First-principles data

When a nanosheet of Hf<sub>2</sub>Sn<sub>2</sub>SeS<sub>3</sub>Te<sub>4</sub> is calculated with PBEsol, the density of states within about 0.4 eV of the Fermi level is 0.236 states/eV per atom and the energy of mixing from HfSnSe2Te2 and HfSnS2Te2 as such sheets is -1.745 meV/atom.